Relaxed structures from a DFT study of an As vacancy near the interface of Al2O3 on In0.5Ga0.5As(110)

They can include metastable forms and reference structures, such as a clean host or a free molecule. Learned potentials proposed many of the starting structures, and made any amorphous part.

A periodic cell (Al60As53Ga30H4In24O90, charge -3), relaxed in r2SCAN:
261
Lattice="11.849 0 0 0 12.4576 0 0.4713 -0.3127 30.4117" pbc="T T T"
As 1.623 4.121 0.131
As 1.619 8.245 0.179
As 7.365 8.276 0.171
As 1.615 12.428 0.302
As 7.822 4.177 0.451
Ga 3.074 6.187 0.482
Ga 9.069 1.931 0.679
Ga 8.902 6.479 0.686
Ga 8.935 10.05 0.731
Ga 2.748 2.088 0.832
Ga 2.734 10.3 0.837
As 7.723 12.301 0.8
H 8.522 12.313 2.087
In 0.216 4.127 2.377
In 6.095 4.166 2.521
In 0.275 8.222 2.456
In 6.046 8.198 2.473
In 0.155 12.345 2.512
As 10.479 2.027 2.647
As 4.444 2.105 2.559
As 4.401 6.16 2.575
As 10.433 6.202 2.569
As 10.426 10.23 2.647
As 4.392 10.25 2.626
In 5.837 12.39 2.736
As 1.672 4.093 4.588
As 7.637 4.082 4.632
As 1.724 8.211 4.638
As 7.59 8.197 4.602
As 1.707 12.373 4.628
Ga 3.059 2.031 4.659
Ga 8.98 1.994 4.68
Ga 3.1 6.132 4.685
Ga 9.024 6.155 4.667
Ga 3.066 10.292 4.748
Ga 8.955 10.27 4.673
As 7.586 12.367 4.7
As 4.411 1.958 6.685
As 10.333 1.976 6.732
As 4.423 6.109 6.747
As 10.38 6.129 6.73
In 6.001 8.208 6.736
In 11.932 8.233 6.709
As 10.273 10.284 6.734
In 11.892 12.337 6.689
In 0.133 4.025 6.751
In 6.027 4.028 6.756
As 4.426 10.306 6.789
In 6.069 12.383 6.882
Ga 8.907 1.918 8.809
As 1.761 3.906 8.819
As 7.652 4.073 8.805
Ga 3.024 6.052 8.823
Ga 8.969 6.149 8.798
As 1.683 8.166 8.782
As 7.602 8.241 8.808
Ga 8.844 10.421 8.806
As 1.6 12.292 8.76
Ga 3.213 1.756 8.895
Ga 3.028 10.27 8.896
As 7.411 -0.02 9.106
As 4.499 6.032 10.797
In 11.878 8.22 10.832
In 5.897 8.31 10.842
As 10.245 10.295 10.845
As 4.507 10.604 10.846
As 10.283 1.964 10.901
In 5.992 3.752 10.859
In 11.961 3.981 10.885
As 10.342 6.088 10.878
In 11.902 12.344 10.895
In 4.89 1.153 10.963
As 7.236 0.022 12.789
Ga 3.063 6.043 12.791
As 1.721 8.157 12.84
Ga 3.11 10.249 12.85
Ga 8.687 10.435 12.793
As 1.831 3.89 12.898
Ga 8.889 6.106 12.91
As 7.526 8.201 12.921
Ga 3.241 1.723 13.002
Ga 8.831 1.911 12.959
As 7.54 4.058 13.007
As 1.649 12.242 13.003
In 11.783 8.222 14.755
As 10.119 10.227 14.785
As 10.424 1.966 14.909
In 12.05 3.996 14.945
As 10.362 6.042 14.909
As 4.288 6.098 14.948
In 11.771 12.222 14.922
In 5.944 8.145 15.027
As 4.464 10.294 15.012
In 5.895 4.009 15.077
As 4.41 1.883 15.245
In 6.251 -0.077 15.261
Ga 2.502 6.352 16.636
Ga 2.752 9.948 16.734
Ga 8.928 10.248 16.916
Ga 2.795 1.936 17.046
As 7.843 3.85 16.956
Ga 8.995 6.018 16.953
As 1.606 12.212 17
Ga 9.453 1.844 17.146
As 1.038 8.23 17.053
As 7.559 8.039 17.168
As 1.435 4.147 17.31
As 7.819 -0.034 17.435
O 3.519 6.657 18.237
H 3.477 9.448 18.204
O 10.381 9.969 18.279
O 10.68 2.732 18.418
H 7.253 3.879 18.364
O 9.955 5.513 18.82
O 3.423 1.442 18.954
Al 11.254 4.331 18.956
O 10.459 0.412 19.142
O 4.984 4.11 19.102
Al 11.069 11.319 19.171
Al 2.136 0.138 19.318
Al 3.878 8.007 19.337
Al 3.808 5.364 19.366
Al 7.095 8.464 19.606
O 5.291 9.091 19.586
Al 9.792 9.117 19.732
O 8.102 9.893 19.68
O 0.84 11.169 19.813
Al 11.151 1.787 19.939
O 8.824 7.678 19.88
Al 4.04 2.734 19.979
O 6.329 11.602 20.086
O 2.823 4.135 20.228
Al 9.037 6.039 20.232
O 3.285 11.276 20.235
O 1.115 1.372 20.269
Al 6.265 4.07 20.332
O 2.344 8.385 20.334
O 5.957 2.35 20.427
O 4.578 6.63 20.381
Al 4.943 10.629 20.376
O 7.374 5.428 20.515
O 0.782 5.764 20.472
Al 1.974 10.108 20.557
Al 6.361 0.721 20.748
O 10.968 3.61 20.677
O 11.333 8.55 20.698
Al 8.176 11.238 20.736
O 10.113 10.732 20.774
Al 0.863 7.435 20.909
O 8.087 0.568 21.122
O 6.769 7.976 21.398
Al 1.705 4.657 21.485
Al 5.924 6.393 21.532
O 10.71 1.244 21.721
O 3.573 2.184 21.679
Al 1.879 1.821 21.78
O 5.435 4.574 21.853
O 9.88 5.949 21.857
Al 11.239 9.972 21.965
O 5.287 0.445 22.076
O 5.036 10.211 22.143
Al 9.051 1.447 22.24
Al 10.286 4.221 22.204
O 1.255 9.98 22.173
O 7.809 10.523 22.385
O 1.166 3.235 22.514
Al 6.525 9.275 22.547
O 8.799 3.184 22.607
O 2.658 5.463 22.737
O 0.623 7.139 22.745
O 1.462 0.534 22.962
Al 4.86 2.009 22.976
Al 10.677 7.186 22.98
Al 11.515 0.451 23.065
O 5.205 6.651 23.123
O 10.462 8.913 23.186
Al 4.812 11.645 23.25
Al 4.364 5.069 23.309
O 11.089 11.27 23.298
O 8.983 0.473 23.723
O 11.173 4.408 23.718
Al 2.014 9.693 23.732
O 6.503 2.014 23.875
Al 2.005 6.658 23.919
O 2.942 8.218 23.855
Al 8.006 11.415 23.931
O 4.333 3.458 24.034
Al 7.656 3.349 24.098
O 3.248 10.939 24.145
O 4.142 0.775 24.159
O 6.202 8.757 24.185
O 6.312 11.734 24.2
Al 0.515 3.026 24.299
O 11.236 1.581 24.387
Al 4.581 7.68 24.399
Al 2.397 0.594 24.486
O 6.969 4.795 24.647
O 10.173 6.74 24.612
Al 10.758 10.066 24.591
O 2.115 2.274 24.949
O 3.664 6.059 24.912
O 0.741 9.713 24.921
O 8.9 10.308 24.954
Al 9.556 1.315 25.235
Al 6.071 0.731 25.259
O 8.873 2.96 25.346
Al 11.283 5.366 25.256
O 0.957 6.427 25.399
Al 3.741 2.832 25.566
O 12.144 3.873 25.862
Al 6.603 8.544 25.904
O 2.1 -0.157 26.05
O 7.767 0.527 25.971
Al 3.364 11.066 25.985
O 7.574 7.046 26.071
Al 9.327 7.064 26.148
O 4.87 8.213 26.125
O 5.067 1.846 26.327
Al 6.9 5.348 26.282
O 4.973 11.489 26.313
O 10.811 10.352 26.361
Al 3.829 5.644 26.643
O 3.038 4.022 26.737
O 10.246 5.677 26.756
O 2.563 9.745 26.832
Al 0.69 9.98 26.771
Al 9.029 10.136 26.782
O 10.132 1.457 26.886
O 7.183 9.856 26.927
O 5.423 5.475 27.076
Al 1.226 6.855 27.146
Al 9.034 3.089 27.154
Al 1.367 3.701 27.275
O 9.497 8.404 27.275
O 2.946 6.999 27.427
O 7.785 4.351 27.475
Al 3.784 8.6 27.52
O 12.186 8.312 27.576
Al 7.969 0.384 27.735
Al 5.803 10.771 27.697
Al 1.801 0.344 27.848
O 0.984 1.998 27.814
O 0.785 5.311 27.95
O 0.532 11.481 27.95
O 9.12 11.505 27.971
Al 5.009 1.258 28.078
O 3.444 0.597 28.241
O 6.327 -0.08 28.295
Al 11.128 1.886 28.259
O 8.086 2.035 28.273
O 10.451 3.541 28.313
Al 10.899 5.244 28.356
O 4.792 9.61 28.482
Al 10.704 8.283 28.626
Al 10.764 11.509 28.802
Al 7.001 3.371 28.859
O 5.472 2.633 28.992
O 10.545 6.64 29.343
O 10.737 0.729 29.502
O 10.611 9.84 29.485
H 4.6 5.88 29.728

A periodic cell (Al60As53Ga30H4In24O90, charge -3), relaxed in r2SCAN:
261
Lattice="11.849 0 0 0 12.4576 0 0.4713 -0.3127 30.4117" pbc="T T T"
As 1.646 4.133 0.118
As 1.631 8.256 0.172
As 7.366 8.27 0.173
As 1.635 12.447 0.288
As 7.817 4.164 0.442
Ga 3.092 6.204 0.475
Ga 9.064 1.92 0.684
Ga 8.9 6.468 0.683
Ga 8.94 10.034 0.739
Ga 2.781 2.106 0.816
Ga 2.752 10.313 0.812
As 7.728 12.291 0.803
H 8.536 12.302 2.084
In 0.236 4.144 2.365
In 6.108 4.186 2.525
In 0.288 8.235 2.453
In 6.057 8.217 2.478
In 0.172 12.364 2.497
As 10.496 2.044 2.633
As 4.461 2.125 2.559
As 4.414 6.18 2.573
As 10.445 6.213 2.56
As 10.446 10.247 2.641
As 4.406 10.273 2.606
In 5.853 12.41 2.74
As 1.691 4.127 4.58
As 7.659 4.118 4.63
As 1.74 8.243 4.634
As 7.617 8.233 4.596
As 1.727 12.407 4.612
Ga 9.004 2.03 4.672
Ga 3.078 2.065 4.656
Ga 3.119 6.166 4.684
Ga 9.048 6.189 4.665
Ga 3.084 10.324 4.726
Ga 8.981 10.307 4.672
As 7.61 12.403 4.697
In 11.921 -0.067 6.679
As 4.441 2.006 6.679
As 10.361 2.027 6.72
In 0.16 4.077 6.748
As 4.45 6.161 6.742
As 10.405 6.179 6.73
In 0.111 8.281 6.717
In 6.032 8.257 6.731
As 10.306 10.335 6.73
In 6.053 4.08 6.757
As 4.456 10.354 6.756
In 6.1 -0.027 6.882
As 1.642 12.363 8.74
Ga 8.938 1.983 8.798
As 1.799 3.977 8.81
As 7.683 4.139 8.802
Ga 3.059 6.122 8.823
Ga 9.001 6.215 8.804
As 1.714 8.234 8.79
As 7.637 8.306 8.801
Ga 8.88 10.487 8.803
Ga 3.251 1.829 8.892
Ga 3.066 10.335 8.858
As 7.446 0.043 9.103
As 4.529 6.118 10.804
In 5.933 8.392 10.833
As 10.29 10.376 10.838
As 4.551 10.691 10.784
In 11.94 -0.027 10.87
As 10.329 2.055 10.877
In 6.046 3.854 10.88
In 12.009 4.065 10.88
As 10.389 6.17 10.882
In 11.92 8.301 10.855
In 4.919 1.261 10.979
As 7.316 0.136 12.764
Ga 3.093 6.134 12.801
Ga 3.149 10.346 12.769
Ga 8.74 10.52 12.79
Ga 8.885 2.03 12.935
As 1.868 3.975 12.902
Ga 8.981 6.234 12.946
As 1.762 8.254 12.868
As 7.572 8.296 12.91
As 1.671 -0.13 12.982
Ga 3.271 1.801 13.023
As 7.614 4.187 13.014
As 10.153 10.297 14.805
As 4.559 10.449 14.841
In 11.764 -0.134 14.882
As 10.443 2.079 14.898
In 11.949 8.399 14.906
In 0.242 4.095 14.952
As 4.332 6.185 14.953
As 10.482 6.205 14.967
In 5.956 8.252 14.99
In 5.937 4.09 15.059
In 6.317 0.028 15.214
As 4.443 1.971 15.26
Ga 2.583 6.495 16.666
Ga 3.051 10.377 16.729
As 1.559 -0.073 16.948
As 7.87 3.897 16.949
Ga 9.023 6.061 16.935
Ga 8.91 10.281 16.911
Ga 2.794 2.03 17.047
Ga 9.479 1.879 17.14
As 7.55 8.068 17.144
As 1.392 8.551 17.143
As 1.471 4.269 17.326
As 7.824 0.016 17.434
H 4.01 10.531 18.001
H 7.247 3.98 18.338
O 3.57 6.623 18.313
O 10.335 9.942 18.283
O 10.736 2.724 18.416
O 9.967 5.498 18.845
O 3.408 1.401 18.952
Al 11.28 4.332 18.979
O 4.97 4.034 19.129
O 10.43 0.396 19.159
Al 11.005 11.291 19.189
Al 2.104 0.115 19.291
Al 3.755 5.242 19.361
Al 3.865 7.812 19.567
Al 7.048 8.402 19.584
O 5.162 8.992 19.567
Al 9.745 9.066 19.72
O 8.046 9.834 19.679
O 0.798 11.133 19.759
Al 11.147 1.764 19.945
O 8.775 7.625 19.888
Al 4.032 2.651 20.006
O 6.276 11.535 20.061
Al 9.017 5.988 20.241
O 1.097 1.33 20.282
O 2.786 4.037 20.251
Al 4.859 10.586 20.294
O 3.207 11.263 20.283
O 5.946 2.278 20.42
Al 6.248 3.995 20.361
O 2.328 8.349 20.378
O 7.353 5.364 20.541
O 0.782 5.716 20.473
O 4.514 6.45 20.506
Al 1.907 10.083 20.552
Al 6.329 0.648 20.738
O 10.959 3.576 20.694
O 11.299 8.499 20.687
Al 8.127 11.171 20.741
O 10.065 10.678 20.773
Al 0.825 7.386 20.93
O 8.052 0.493 21.124
O 6.691 7.914 21.373
Al 1.679 4.592 21.503
Al 5.935 6.288 21.585
O 10.684 1.201 21.729
O 3.556 2.12 21.704
Al 1.861 1.761 21.795
O 5.455 4.464 21.912
O 9.851 5.896 21.87
Al 11.188 9.916 21.968
O 5.271 0.395 22.079
O 4.988 10.162 22.09
Al 9.019 1.382 22.236
Al 10.253 4.161 22.219
O 1.199 9.932 22.168
O 7.768 10.452 22.381
O 1.143 3.174 22.535
Al 6.461 9.226 22.522
O 8.766 3.12 22.606
O 2.635 5.4 22.749
O 0.59 7.081 22.752
O 1.432 0.475 22.974
Al 4.845 1.95 22.997
Al 10.644 7.126 22.996
Al 11.484 0.398 23.071
O 5.207 6.565 23.166
O 10.426 8.854 23.187
Al 4.778 11.581 23.223
Al 4.339 4.997 23.333
O 11.046 11.216 23.295
O 8.948 0.409 23.721
O 11.142 4.35 23.731
Al 1.982 9.637 23.721
O 2.912 8.158 23.836
O 6.475 1.945 23.894
Al 1.979 6.596 23.929
Al 7.97 11.349 23.927
Al 7.623 3.282 24.103
O 4.303 3.395 24.063
O 3.226 10.87 24.138
O 4.115 0.707 24.165
O 6.151 8.712 24.167
O 6.275 11.659 24.189
Al 0.485 2.965 24.317
O 11.204 1.521 24.4
Al 4.547 7.622 24.403
Al 2.369 0.542 24.496
O 6.959 4.74 24.648
O 10.144 6.686 24.623
Al 10.728 10.012 24.591
O 3.621 6.009 24.923
O 0.712 9.658 24.914
O 2.087 2.216 24.967
O 8.869 10.246 24.951
Al 9.517 1.248 25.239
Al 6.023 0.642 25.272
O 8.842 2.896 25.349
Al 11.252 5.31 25.269
O 0.924 6.375 25.405
Al 3.712 2.771 25.593
O 12.117 3.82 25.876
Al 6.573 8.502 25.887
O 7.735 0.454 25.972
Al 3.347 11.01 25.977
O 2.076 -0.221 26.053
O 7.544 7.003 26.063
O 4.842 8.164 26.124
Al 9.296 7.016 26.155
O 5.046 1.791 26.337
Al 6.876 5.299 26.279
O 4.956 11.453 26.308
O 10.785 10.308 26.358
Al 3.799 5.592 26.652
O 3.01 3.97 26.754
O 10.211 5.626 26.764
O 2.542 9.691 26.824
Al 0.667 9.935 26.766
Al 9.001 10.087 26.78
O 10.097 1.395 26.89
O 7.154 9.808 26.918
O 5.397 5.422 27.068
Al 1.198 6.808 27.15
Al 9.006 3.037 27.154
Al 1.34 3.653 27.294
O 9.47 8.358 27.278
O 2.918 6.949 27.433
O 7.76 4.304 27.475
Al 3.758 8.551 27.524
O 12.161 8.268 27.574
Al 7.949 0.334 27.737
Al 5.782 10.726 27.695
O 0.961 1.946 27.821
Al 1.782 0.29 27.862
O 0.752 5.268 27.955
O 0.512 11.427 27.953
O 9.095 11.45 27.975
Al 4.995 1.212 28.086
O 3.429 0.552 28.228
O 6.307 -0.13 28.301
Al 11.104 1.831 28.252
O 8.055 1.988 28.274
O 10.428 3.487 28.309
Al 10.867 5.195 28.362
O 4.764 9.571 28.477
Al 10.68 8.242 28.627
Al 10.743 11.463 28.799
Al 6.979 3.328 28.864
O 5.451 2.586 29.009
O 10.527 6.599 29.345
O 10.723 0.679 29.499
O 10.6 9.798 29.486
H 4.624 5.901 29.726

A periodic cell (Al60As53Ga30H4In24O90, charge -2, net moment 1 μB), relaxed in r2SCAN:
261
Lattice="11.849 0 0 0 12.4576 0 0.4713 -0.3127 30.4117" pbc="T T T"
As 1.652 4.139 0.126
As 1.64 8.254 0.175
As 7.366 8.272 0.184
As 1.639 12.447 0.295
As 7.819 4.162 0.438
Ga 3.101 6.205 0.481
Ga 9.068 1.917 0.677
Ga 8.901 6.467 0.68
Ga 8.943 10.035 0.741
Ga 2.779 2.109 0.822
Ga 2.753 10.313 0.818
As 7.73 12.29 0.807
H 8.538 12.302 2.088
In 0.238 4.144 2.363
In 0.294 8.234 2.446
In 6.115 4.187 2.517
In 6.067 8.221 2.488
In 0.178 12.365 2.499
As 10.5 2.043 2.632
As 4.466 2.127 2.566
As 4.424 6.184 2.582
As 10.45 6.215 2.559
As 10.455 10.248 2.643
As 4.411 10.272 2.615
In 5.856 12.411 2.738
Ga 3.074 2.067 4.649
As 1.693 4.129 4.583
As 7.678 4.119 4.617
As 1.734 8.242 4.639
As 7.639 8.24 4.605
As 1.731 12.408 4.621
Ga 9.017 2.027 4.668
Ga 3.119 6.17 4.68
Ga 9.06 6.189 4.66
Ga 3.084 10.322 4.723
Ga 9.003 10.318 4.675
As 7.621 12.403 4.694
In 0.116 -0.046 6.708
As 4.467 2.015 6.658
As 10.365 2.023 6.732
In 0.171 4.067 6.748
In 6.061 4.091 6.714
As 4.454 6.166 6.738
As 10.406 6.166 6.739
In 6.038 8.259 6.718
In 11.946 8.283 6.712
As 10.323 10.361 6.747
As 4.462 10.355 6.753
In 6.105 -0.029 6.859
As 1.712 -0.04 8.778
Ga 8.947 1.968 8.802
As 1.817 3.985 8.816
As 7.666 4.107 8.782
Ga 3.05 6.14 8.799
Ga 8.999 6.197 8.81
As 1.707 8.248 8.78
As 7.646 8.296 8.79
Ga 3.063 10.343 8.834
Ga 8.89 10.474 8.81
Ga 3.354 1.9 8.895
As 7.439 0.037 9.09
In 5.992 3.903 10.829
As 4.489 6.137 10.802
In 11.92 8.285 10.848
In 5.978 8.363 10.833
As 10.306 10.373 10.833
As 4.517 10.614 10.799
In 11.96 -0.029 10.876
As 10.336 2.043 10.877
In 0.174 4.051 10.883
As 10.389 6.149 10.878
In 5.096 0.977 11.046
As 7.33 0.116 12.802
Ga 3.082 6.118 12.823
Ga 3.126 10.321 12.803
Ga 8.755 10.485 12.776
Ga 8.894 2.018 12.928
As 1.89 3.945 12.895
Ga 8.956 6.194 12.919
As 1.745 8.233 12.869
As 7.573 8.274 12.923
As 1.7 -0.12 12.975
Ga 3.346 1.791 13.015
As 7.562 4.133 12.984
As 10.151 10.306 14.796
In 11.778 -0.132 14.875
As 10.431 2.067 14.901
In 0.248 4.07 14.944
As 10.451 6.161 14.94
In 11.901 8.364 14.88
As 4.542 10.424 14.859
As 4.334 6.174 14.96
In 5.956 8.239 15.008
In 5.937 4.08 15.082
In 6.286 0.012 15.246
As 4.444 1.967 15.277
Ga 2.57 6.475 16.666
Ga 2.994 10.327 16.722
As 1.557 -0.085 16.943
As 7.877 3.887 16.943
Ga 9.022 6.05 16.943
Ga 8.911 10.278 16.912
Ga 2.784 2.024 17.056
As 7.556 8.066 17.145
As 1.332 8.505 17.115
Ga 9.492 1.866 17.166
As 1.462 4.257 17.314
As 7.822 0.007 17.432
H 3.926 10.418 18.01
H 7.202 3.987 18.301
O 3.555 6.632 18.312
O 10.332 9.952 18.278
O 10.74 2.743 18.419
O 9.963 5.51 18.838
O 3.397 1.409 18.943
Al 11.286 4.353 18.998
O 10.433 0.412 19.131
O 4.969 4.042 19.128
Al 10.999 11.301 19.19
Al 2.095 0.116 19.294
Al 3.761 5.255 19.365
Al 3.864 7.824 19.562
Al 7.046 8.412 19.591
O 5.165 9.002 19.571
Al 9.743 9.074 19.716
O 8.046 9.845 19.675
O 0.796 11.141 19.752
Al 11.141 1.774 19.946
O 8.77 7.633 19.88
Al 4.024 2.659 20.002
O 6.271 11.542 20.061
O 2.78 4.05 20.241
Al 9.01 5.996 20.238
O 1.091 1.336 20.278
Al 4.858 10.59 20.314
O 3.206 11.267 20.278
O 5.938 2.281 20.417
Al 6.24 4 20.37
O 2.317 8.354 20.361
O 7.349 5.367 20.533
O 0.759 5.712 20.454
O 4.519 6.465 20.499
Al 1.903 10.088 20.551
Al 6.321 0.653 20.744
O 10.947 3.582 20.697
O 11.294 8.509 20.677
Al 8.12 11.177 20.745
O 10.065 10.691 20.767
Al 0.812 7.387 20.916
O 8.046 0.499 21.12
O 6.693 7.921 21.376
Al 1.671 4.598 21.497
Al 5.933 6.297 21.587
O 10.675 1.2 21.72
O 3.549 2.127 21.696
Al 1.854 1.767 21.794
O 5.449 4.475 21.911
O 9.841 5.904 21.866
Al 11.183 9.923 21.968
O 5.259 0.397 22.079
O 4.984 10.164 22.099
Al 9.011 1.388 22.236
Al 10.239 4.169 22.221
O 1.194 9.937 22.165
O 7.764 10.458 22.382
O 1.136 3.181 22.529
Al 6.46 9.229 22.53
O 8.755 3.126 22.605
O 2.63 5.411 22.738
O 0.582 7.08 22.738
O 1.423 0.481 22.97
Al 4.833 1.954 22.997
Al 10.636 7.13 22.995
Al 11.475 0.403 23.068
O 5.199 6.575 23.163
O 10.421 8.859 23.182
Al 4.77 11.586 23.231
Al 4.332 5.005 23.335
O 11.04 11.221 23.294
O 8.941 0.415 23.72
O 11.134 4.36 23.727
Al 1.974 9.643 23.721
O 2.904 8.163 23.834
O 6.465 1.95 23.893
Al 1.971 6.602 23.923
Al 7.964 11.355 23.93
Al 7.612 3.288 24.104
O 4.292 3.4 24.058
O 3.217 10.875 24.139
O 4.104 0.714 24.164
O 6.148 8.716 24.172
O 6.269 11.667 24.191
Al 0.476 2.973 24.312
O 11.195 1.529 24.393
Al 4.539 7.629 24.403
Al 2.358 0.548 24.493
O 6.944 4.744 24.649
O 10.135 6.693 24.622
Al 10.721 10.017 24.592
O 3.613 6.012 24.919
O 0.703 9.661 24.914
O 2.076 2.222 24.965
O 8.864 10.25 24.952
Al 9.509 1.255 25.238
Al 6.019 0.65 25.273
O 8.833 2.902 25.349
Al 11.243 5.317 25.267
O 0.916 6.381 25.399
Al 3.704 2.776 25.589
O 12.106 3.826 25.871
Al 6.565 8.505 25.892
O 2.065 -0.215 26.05
O 7.731 0.46 25.972
Al 3.338 11.016 25.977
O 7.536 7.007 26.067
O 4.832 8.169 26.125
Al 9.287 7.022 26.156
O 5.038 1.796 26.338
Al 6.866 5.304 26.28
O 4.946 11.457 26.309
O 10.778 10.314 26.361
Al 3.791 5.597 26.649
O 3.002 3.975 26.75
O 10.205 5.634 26.765
O 2.533 9.698 26.825
Al 0.66 9.94 26.768
Al 8.993 10.092 26.782
O 10.092 1.403 26.889
O 7.147 9.813 26.921
O 5.388 5.428 27.072
Al 1.19 6.812 27.146
Al 8.998 3.042 27.154
Al 1.332 3.659 27.282
O 9.463 8.364 27.281
O 2.91 6.953 27.433
O 7.751 4.307 27.477
Al 3.749 8.556 27.524
O 12.155 8.271 27.577
Al 7.939 0.337 27.738
Al 5.772 10.73 27.696
Al 1.773 0.3 27.849
O 0.954 1.956 27.822
O 0.747 5.27 27.953
O 0.505 11.438 27.957
O 9.088 11.456 27.979
Al 4.985 1.215 28.086
O 3.417 0.558 28.231
O 6.298 -0.125 28.302
Al 11.097 1.84 28.252
O 8.049 1.991 28.275
O 10.419 3.494 28.312
Al 10.862 5.2 28.36
O 4.755 9.575 28.48
Al 10.674 8.247 28.627
Al 10.736 11.469 28.799
Al 6.97 3.33 28.862
O 5.444 2.585 29.016
O 10.521 6.602 29.349
O 10.714 0.69 29.504
O 10.595 9.803 29.49
H 4.64 5.899 29.739
